Simulation summary

LDA predicts that rhombohedral Mg₆Se₅Te [R3] has a hole eff. mass (directional harmonic avg.) of 0.558 m0.
PBE gives a nanosheet of SnSSe (uniaxial strain εyy = +1.5%, y in-plane and ⊥ shortest lattice vector) an in-plane transverse strain of -0.344 %.
PBE+U predicts that orthorhombic CsVF₄ [Pmmn] has a largest on-site spin moment of 1.890 Bohr magnetons.
EAM (force field) predicts that tetragonal CoNiCu₂ [P4mm] (remark: without LO-TO splitting) has a maximum zone-center phonon frequency (no LO-TO splitting) of 301 cm⁻¹.